Simulation summary

crystal & space group & case & theory & remark & result \\
\hline
pristine Co(0001) & - & ordered monolayer of the phosphonic acid C6H6F9O3P (R-PO(OH)2 → RPO3H* + ½ H2, R = 1H,1H,2H,2H-perfluorohexyl), grafting density 3.17 molecules/nm², 1 per simulation cell & rev-vdW-DF2 & this kind of calculation missed its lab check; such changes were mostly too negative & ΔWF upon coating -0.23 eV \\
titanium & #194 & - & RPBE on rescaled r²SCAN geometries & not checked against measurements & bulk ballistic conductance per unit area along [10-10] at 300 K 0.601 ×10¹⁵ S/m² \\
surface reaction cyclo[CCH$_{2}$CH$_{2}$CHCCHCH$_{2}$CH](ads) → cyclo[CCHCH$_{2}$CHCCHCH$_{2}$CH](ads) + H(ads) on Pt(111) & - & - & rev-vdW-DF2 & not checked against measurements & reaction energy with each species adsorbed separately -0.07 eV \\
(1,3-cyclohexadiene)(methylcyclopentadienyl)iridium adsorbed on Ir(111), with a quarter layer of O in fcc hollows (2×2) & - & coverage 0.98 per nm², intact & r²SCAN+rVV10 & partly dissociated, with a bond stretched by over 18%; a bond of the surface opens & surface deformation energy 2.39 eV; deformation energy of the adsorbate 5.85 eV; interaction energy of the deformed adsorbate and surface -10.39 eV; nonlocal correlation contribution to the adsorption energy (dispersion) -1.29 eV \\
a-Si$_{3}$N$_{4}$ surface (4.3 NH$_{2}$ nm⁻², 4.3 NH nm⁻²) & - & band of the rock of CH3 bonded to N (the 3rd highest in wavenumber of 4 such; 3 modes per cell) at the reacting site after the step N-H* + Hf(NMe2)4 → N-Hf(NMe2)3* + HNMe2, cell area 1.2 nm² & r²SCAN+rVV10 & not checked against measurements; one small patch, and a learned potential made the glass; the product may have lower forms & IR intensity per cell from the dynamic dipole normal to the surface 0.6 km/mol \\
vanadium mononitride & #187 & Cl$_\text{i}$, most stable configuration, Cl on the site of a displaced N atom, 6 V and 9 N neighboring Cl, host N left off lattice positions, relative to Cl$_{2}$ gas & RPBE on rescaled r²SCAN geometries & not checked against measurements; the lowest interstitial has a host atom off its site, which may take a high barrier to reach; in the undisturbed crystal it would dissolve less, bind to vacancies much more strongly and perhaps move faster; the small cell strains the interstitial, raising its energy & dissolution energy neglecting zero-point vibrations 8.39 eV; energy of dissolution (r2SCAN ZPVE included) 8.46 eV \\
Ni(iPr-amd)2 adsorbed on Ni/Si-terminated NiSi(111) precovered with 2.6 H per nm² & - & 1.54 nm² cell, iPr-amd: N,N'-diisopropylacetamidinate & optB88-vdW//rev-vdW-DF2 & the same calculation in rev-vdW-DF2 missed its lab check on clean surfaces; the layer rearranges into a higher form than its reference, and a lower one may exist & E$_{ads}$ (negative if bound) -3.78 eV \\
amorphous oxide with a metal composition of In:Ga:Zn = 2:1:3 & - & Zn atom (with a share of the trapped electrons; neighbours O at 1.94, 1.97 and 2.35 Å; nearest metal Ga at 2.39 Å; 3.24 Å from the defect) at an O vacancy holding one H (charge -1; as H on metal; the missing O was bonded to 1 In and 3 Zn; nearest metals Zn at 2.0 Å, Zn at 2.2 Å, In at 2.2 Å, Zn at 2.4 Å and Zn at 3.2 Å) & LAK ΔSCF on r²SCAN geometries & not checked against measurements; a learned potential made the glass; it may ionize in a larger cell; metals trap two of the electrons, and in HSE06 such forms are almost never as stable as charge +1; without the cell's charged background, about 0.2 eV higher per unit of positive charge & Zn 2p XPS binding energy shift vs. the mean over Zn atoms in the defect-free film -0.17 eV \\
(CH$_{3}$)$_{3}$CNH$_{2}$* → CH$_{3}$C(CH$_{2}$)(CH$_{3}$)NH$_{2}$* + H* on Ru(0001) already carrying 2.9 × 10¹⁴ CH$_{2}$CHCH$_{2}$/cm² & - & surface cell area 1.02 nm² & harmonic transition-state theory on r²SCAN+rVV10//rev-vdW-DF2 & the same calculation in rev-vdW-DF2 missed its lab check on clean surfaces' barriers; may be too fast, as any rise to the separated fragments isn't counted & log₁₀ of the forward rate constant k$_{f}$ (s⁻¹) at 200 °C 6.2; log₁₀ of the forward rate constant k$_{f}$ (s⁻¹) at 300 °C 7.3; log₁₀ of the forward rate constant k$_{f}$ (s⁻¹) at 400 °C 8.0 \\
SiO$_{2}$(101) (α-cristobalite, single SiOH: 4.9 nm⁻²) & - & intact adsorbed Mo(C6H6)2, adsorbate coverage of 0.61 per nm² & r²SCAN on r²SCAN+rVV10 geometries & - & ΔE$_{vac}$ (adsorbate-covered minus adsorbate-free surface) -0.53 eV \\
wurtzite gallium(III) nitride & #186 & F$_\text{i}$-B$_\text{Ga}$ complex, charge 0, spin 1/2, about Cs symmetry, nucleus: Ga with 4 N at 1.90 to 1.96 Å, 4.41 Å from the atom with the most spin, mean of 2 alike & DD-PBE0 on HSE06 geometries & the isotropic part lacks core polarization & gallium-69 contact hyperfine constant 22.7 MHz; dipolar hyperfine coupling T(⁶⁹Ga) (A∥ = A$_{iso}$ + 2T) 3.47 MHz \\
amorphous In2O3 & - & H atom (of a hydroxyl; nearest O at 0.988 and 1.75 Å; its O has In at 2.21 Å (which has 5 O), In at 2.30 Å (5 O), In at 2.37 Å (6 O)) at interstitial H (charge -1; as a hydroxyl; nearest metals In at 2.3 Å, In at 2.6 Å, In at 2.7 Å, In at 2.9 Å and In at 3.0 Å) & HSE06 on r²SCAN geometries & such values missed their lab check, which had only other elements; a learned potential made the glass; metals trap two of the electrons, and in HSE06 such forms are almost never as stable as charge +1; includes a lasting rearrangement of the glass & nuclear quadrupole coupling constant C_Q of ²H 0.220 MHz; asymmetry η$_{Q}$ of the quadrupole coupling tensor 0.07 \\